a-SiO2 (4.1 OH/nm²), etch step (*O)SiF3 + PF3(g) → *OPF2 + SiF4(g) (PF3 breaking the last Si-O back bond; once the site has reacted with 2 HF), Si site with initial Si-F bond lengths of 1.56, 1.57 and 1.57 Å and Si-O of 1.60 Å, cleavage of the 1.60 Å bond, 1.45 nm² surface cell by RPBE//r2SCAN+rVV10 (remark: not checked against measurements; one patch of a glass that a learned potential made; one site of one small amorphous model; the surface is metastable, as it has a lower form) => adsorption energy before reaction (negative if bound) 0.31 eV, reaction energy (from the separated reactants to the separated products) 0.21 eV, reaction energy (from the separated reactants to the separated products, at the best site found) 0.02 eV, reaction energy (from the separated reactants to the adsorbed products, before desorption) 0.63 eV
(0001) surface of β-Si3N4 covered by 6.0 NH2 and 6.0 NH per nm², reaction N-H* + Hf(OtBu)4 → N-Hf(OtBu)3* + tBuOH (first ligand exchange), 1.50 nm² surface cell by r2SCAN+rVV10 (remark: not checked against measurements) => adsorption energy before reaction (negative if bound) -0.96 eV, reaction energy (from the separated reactants to the separated products) -0.09 eV, reaction energy (from the separated reactants to the separated products, at the best site found) -0.16 eV, reaction energy (from the separated reactants to the adsorbed products, before desorption) -0.49 eV, desorption energy of the gaseous product 0.40 eV
hydroxylated (0001) slab of hexagonal La2O3 bearing 10.0 OH per square nanometer of surface, reaction O-H* + SiMe3(NMe2) → O-SiMe3* + HNMe2 (first ligand exchange), 1.20 nm² surface cell by r2SCAN+rVV10 (remark: not checked against measurements) => adsorption energy before reaction (negative if bound) -0.79 eV, reaction energy (from the separated reactants to the separated products) -1.13 eV, reaction energy (from the separated reactants to the adsorbed products, before desorption) -1.79 eV, desorption energy of the gaseous product 0.67 eV
(0001)-oriented 4H-SiC in which every outermost silicon atom carries one hydrogen atom, etch step (*C)3SiH + H(g) → (*C)2SiH2 + *C• (H• breaking the Si-C back bond, from the Si side), 0.98 nm² surface cell by HSE06-D3(BJ)//r2SCAN+rVV10 with a ωB97M-V cluster correction (remark: not checked against measurements; on the hexagonally stacked one of this polytype's two terraces) => adsorption energy before reaction (negative if bound) 0.05 eV, reaction energy (from the separated reactants to the product) 0.58 eV
Si(100)-(2×1), with one H on each dimer atom, reaction Si-H* + ZrCl4 → Si-Cl* + ZrHCl3 (ligand's swap with surface hydrogen), 1.18 nm² cell by RPBE//r2SCAN+rVV10 (remark: not checked against measurements) => adsorption energy before reaction (negative if bound) 0.41 eV, reaction energy (from the separated reactants to the separated products) 1.23 eV, reaction energy (from the separated reactants to the adsorbed products, before desorption) 1.44 eV, desorption energy of the gaseous product -0.21 eV
bare rutile SnO2(110), ligand transfer O* + Hhfac → O-H* + hfac*, which hands hfac to a top Sn atom (originally bonded to 5 O), 1.29 nm² cell by ωB97M-V//r2SCAN+rVV10 (remark: not checked against measurements; sensitive to the slab's thickness) => adsorption energy before reaction (negative if bound) -1.82 eV, reaction energy (from the separated reactants to the product) -3.42 eV
Ge(001) surface with a 2×1 surface unit cell and Cl termination, reaction H(g) + Cl* → HCl(g) (abstraction by a radical) at a surface Ge atom, 2.56 nm² surface cell by RPBE//r2SCAN+rVV10 (remark: not checked against measurements) => adsorption energy before reaction (negative if bound) 0.08 eV, reaction energy (from the separated reactants to the separated products) -1.28 eV, reaction energy (from the separated reactants to the adsorbed products, before desorption) -1.27 eV, desorption energy of the gaseous product -0.01 eV
CuCl2(001), ligand transfer Cl* + H(Me2amd) → Me2amd* + HCl (Me2amd = N,N'-dimethylacetamidinate), which hands Me2amd to a top Cu atom (originally bonded to 4 Cl), 1.67 nm² cell by RPBE//r2SCAN+rVV10 (remark: not checked against measurements; a lower magnetic state may exist; its electronic state is in doubt) => adsorption energy before reaction (negative if bound) 0.01 eV, reaction energy (from the separated reactants to the separated products, in the surface's lowest form found) 1.69 eV
clean 2×1 two-atomic-layer Ge film on Si(001), reaction AsH3(g) → AsH2* + H* (dissociative adsorption) at the two atoms of one dimer (bare Ge and bare Ge), 2.36 nm² surface cell by rev-vdW-DF2//r2SCAN+rVV10 (remark: not checked against measurements) => adsorption energy before reaction (negative if bound) -0.64 eV, reaction energy (from the separated reactants to the product) -1.38 eV
hydroxylated MgO(111), with 13.1 bridging OH per nm², reaction O-Mg(C5H5)* + H2O → O-Mg(OH)* + CpH (co-reactant's ligand exchange; following O-H* + MgCp2 → O-Mg(C5H5)* + CpH; the grafted Mg is bonded to one O and two OH of the surface), 0.91 nm² cell by RPBE//r2SCAN+rVV10 (remark: not checked against measurements) => adsorption energy before reaction (negative if bound) -0.21 eV, reaction energy (from the separated reactants to the separated products) -0.08 eV, reaction energy (from the separated reactants to the adsorbed products, before desorption) 0.24 eV, desorption energy of the gaseous product -0.32 eV
otherwise H-covered Si0.75Ge0.25(001)-2×1, strained to the lattice of Si (−1.0%), reaction SiHCl3(g) → SiHCl2* + Cl* (dissociative adsorption; SiHCl2 goes to the Ge atom and Cl to the Si atom) at the two atoms of one dimer (bare Si and bare Ge), 2.36 nm² cell by ωB97M-V//r2SCAN+rVV10 (remark: not checked against measurements; one random arrangement of the alloy) => adsorption energy before reaction (negative if bound) -0.51 eV, reaction energy (from the separated reactants to the product) -2.32 eV
a-HfO2 with 6.7 OH/nm², reaction O-H* + Ta(NMe2)5 → O-Ta(NMe2)4* + HNMe2 (first ligand exchange), 1.19 nm² surface cell by r2SCAN+rVV10 (remark: not checked against measurements; a more strongly bound state lies off this path; one patch of a glass that a learned potential made) => adsorption energy before reaction (negative if bound) -1.35 eV